[HSE06 on r²SCAN+rVV10 geometries] B-substituted wurtzite Al0.75Sc0.25N (8.33% cation-site substitution), (0001)-oriented film at -3% biaxial strain, single Al32Sc12B4N48 special quasirandom structure, lowest unconstrained polarization-switching path found for 48 formula units (remark: not checked against measurements): energy barrier for polarization reversal = 49.3 meV per formula unit
[HSE06 on r²SCAN+rVV10 geometries] polar orthorhombic (Pca21) ZrO2 with Ca on 3.12% of the cation sites and compensating vacancies on 1.56% of the O sites, uniform switching with polar-spacer interchange, (111) film, ε_biax = +3%, one quasirandom Zr31CaO63 cell (remark: not checked against measurements): energy barrier for polarization reversal = 12.9 meV per formula unit
[PBEsol] wurtzite GaN with Lu on 16.7% of the cation sites, (0001) film at +1% biaxial strain, one quasi-random Ga40Lu8N48 cell, uniform polarization reversal through the layered hexagonal structure (remark: not checked against measurements): energy barrier for polarization reversal = 383.1 meV per formula unit, energy of the polarization-reversed state with respect to the starting state, for a fixed dopant arrangement = 0.9 meV per formula unit, spontaneous polarization P_s (half the switched charge along c) = 118.7 μC cm⁻²
[HSE06 on r²SCAN+rVV10 geometries] Pca2_1 Hf0.5Zr0.5O2:(Y,Ti) with 6.25% Y and 3.12% Ti on the cation sublattice and 1.56% charge-compensating V_O on the O sublattice, unstressed, a single quasi-random Zr15Hf14Y2TiO63 supercell, uniform P reversal in which polar and spacer layers trade places (remark: not checked against measurements): energy barrier for polarization reversal = 34.3 meV per formula unit
[HSE06 on r²SCAN+rVV10 geometries] Pca2_1 HfO2:(Al,Sc) with 6.25% Al and 6.25% Sc on the cation sublattice and 3.12% charge-compensating V_O on the O sublattice, zero external stress, single Hf28Al2Sc2O62 SQS cell, lowest-lying free (unconstrained) switching path found, 32-f.u. cell (remark: not checked against measurements): energy barrier for polarization reversal = 11.2 meV per formula unit
[HSE06 on r²SCAN+rVV10 geometries] polar orthorhombic (Pca21) Hf0.5Zr0.5O2, (111)-oriented film at 0% biaxial strain, single Hf16Zr16O64 special quasirandom structure, lowest unconstrained polarization-switching path found for 32 formula units (remark: not checked against measurements): energy barrier for polarization reversal = 67.6 meV per formula unit
[r²SCAN+rVV10] wurtzite AlN with B on 8.33% of the cation sites, (0001) film at -3% biaxial strain, one quasi-random Al44B4N48 cell, lowest unconstrained path found for polarization reversal in 48 formula units (remark: not checked against measurements): energy barrier for polarization reversal = 94.7 meV per formula unit
[r2SCAN] polar orthorhombic (Pca21) Hf0.5Zr0.5O2 with Mg on 3.12% of the cation sites and compensating vacancies on 1.56% of the O sites, uniform switching with polar-spacer interchange, (001) film, ε_biax = -3%, one quasirandom Zr16Hf15MgO63 cell (remark: not checked against measurements): energy barrier for polarization reversal = 67.0 meV per formula unit, energy of the polarization-reversed state with respect to the starting state, for a fixed dopant arrangement = 28.1 meV per formula unit, spontaneous polarization P_s (half the switched charge along c) = 58.2 μC cm⁻²
[LDA] Sc-substituted wurtzite AlN (33.3% cation-site substitution), (0001)-oriented film at +1% biaxial strain, single Al32Sc16N48 special quasirandom structure, lowest unconstrained polarization-switching path found for 48 formula units (remark: not checked against measurements): energy barrier for polarization reversal = 52.7 meV per formula unit
[LDA] polar orthorhombic (Pca21) ZrO2 with Ba on 3.12% of the cation sites and compensating vacancies on 1.56% of the O sites, (001)-oriented film at +3% biaxial strain, single Zr31BaO63 special quasirandom structure, lowest unconstrained polarization-switching path found for 32 formula units (remark: not checked against measurements): energy barrier for polarization reversal = 31.7 meV per formula unit
[r2SCAN] Lu-substituted wurtzite AlN (25% cation-site substitution), no applied stress, one quasirandom Al36Lu12N48 supercell, single-domain homogeneous reversal by way of the h-BN-type structure (remark: not checked against measurements): energy barrier for polarization reversal = 201.9 meV per formula unit, energy of the polarization-reversed state with respect to the starting state, for a fixed dopant arrangement = 7.8 meV per formula unit, spontaneous polarization P_s (half the switched charge along c) = 115.1 μC cm⁻²
[r2SCAN] Sn-substituted Pca2₁ Hf0.5Zr0.5O2, 12.5% of cation sites, stress-free, single Hf14Zr14Sn4O64 special quasirandom structure, collective polarization reversal through the nonpolar tetragonal intermediate (remark: not checked against measurements; the tetragonal structure is no minimum here, so the path may pass by others): energy barrier for polarization reversal = 56.8 meV per formula unit, energy of the polarization-reversed state with respect to the starting state, for a fixed dopant arrangement = 1.9 meV per formula unit, spontaneous polarization P_s (half the switched charge along c) = 46.4 μC cm⁻²
[PBEsol] polar orthorhombic (Pca21) Hf0.5Zr0.5O2 with Fe on 6.25% of the cation sites and compensating vacancies on 1.56% of the O sites, zero external stress, single Hf15Zr15Fe2O63 SQS cell, lowest-lying free (unconstrained) switching path found, 32-f.u. cell (remark: not checked against measurements): energy barrier for polarization reversal = 35.5 meV per formula unit
[r²SCAN+rVV10] La-substituted wurtzite AlN (8.33% cation-site substitution), (0001)-oriented film at -2% biaxial strain, single Al44La4N48 special quasirandom structure, lowest unconstrained polarization-switching path found for 48 formula units (remark: not checked against measurements): energy barrier for polarization reversal = 55.6 meV per formula unit
[r²SCAN+rVV10] Mg/O co-substituted wurtzite GaN (4.17% of cation sites Mg, 4.17% of anion sites O), no applied stress, one quasirandom Ga46Mg2N46O2 supercell, single-domain homogeneous reversal by way of the h-BN-type structure (remark: not checked against measurements): energy barrier for polarization reversal = 445.4 meV per formula unit, energy of the polarization-reversed state with respect to the starting state, for a fixed dopant arrangement = 0.4 meV per formula unit
[HSE06 on r²SCAN+rVV10 geometries] Pca2_1 HfO2:(Gd,Ge) with 12.5% Gd and 6.25% Ge on the cation sublattice and 3.12% charge-compensating V_O on the O sublattice, no applied stress, one quasirandom Hf26Gd4Ge2O62 supercell, single-domain homogeneous reversal, Pbcm-mediated, O crossing from one side of the cation planes to the other (remark: not checked against measurements; includes an atom's hop to another site): energy barrier for polarization reversal = 202.9 meV per formula unit